DFT results

Compound, Space group, System, Theory, Remark, Result
WRhNi2 intermetallic, "P4/mmm, tetragonal", -, DFT-HSE06, -, lowest q = 0 optical phonon frequency ν_opt (minus sign if imaginary) 130.1 cm-1
Na2Ba2UO2S4, "P-1, triclinic", (001) plane strained biaxially by +4.5%, DFT-r2SCAN, -, lowest q = 0 optical phonon frequency ν_opt (minus sign if imaginary) 75.29 cm-1; average high-frequency dielectric constant 4.523; static refractive index n(0) averaged over directions 2.127
zirconium ruthenium nitride (ZrRu3N4), "Cmmm, orthorhombic", -, MACE-MPA-0 (machine-learned potential), -, lowest q = 0 optical phonon frequency ν_opt (minus sign if imaginary) -352.1 cm-1
FeRh4ZnCd2 intermetallic, "P4/mmm, tetragonal", -, DFT-r2SCAN, not the ground state, lowest q = 0 optical phonon frequency ν_opt (minus sign if imaginary) 55.01 cm-1
ordered W0.6Mo0.4Ru, "P4/mmm, tetragonal", -, DFT-PBEsol, -, lowest q = 0 optical phonon frequency ν_opt (minus sign if imaginary) 55.55 cm-1
CO2, "Pnma, orthorhombic", at a pressure of 3 GPa, rVV10, -, lowest q = 0 optical phonon frequency ν_opt (minus sign if imaginary) 60.93 cm-1
HfZr3Sb2As2, P3m1, -, DFT-HSE06, -, lowest q = 0 optical phonon frequency ν_opt (minus sign if imaginary) 84.49 cm-1
Au2Ge3, P63/mmc, -, PET-OMAD-S (machine-learned potential), -, lowest q = 0 optical phonon frequency ν_opt (minus sign if imaginary) 11.21 cm-1
Cs2NiF6, Fm-3m, -, DFT-PBEsol, -, lowest q = 0 optical phonon frequency ν_opt (minus sign if imaginary) 63.28 cm-1; average high-frequency dielectric constant 2.389; static refractive index n(0) averaged over directions 1.546; linear birefringence (e-ray index minus o-ray index) 0.000
strontium bismuth oxide (Sr7Bi3O2), "I4/mmm, tetragonal", -, DFT-PBEsol, -, lowest q = 0 optical phonon frequency ν_opt (minus sign if imaginary) 36.25 cm-1
BaRa2Sc3Si3H3, "R3, rhombohedral", -, PET-MAD-S 1.6 (machine-learned potential), -, lowest q = 0 optical phonon frequency ν_opt (minus sign if imaginary) 45.61 cm-1
BaSrPCl, R3m, -, optB88-vdW, -, lowest q = 0 optical phonon frequency ν_opt (minus sign if imaginary) 89.65 cm-1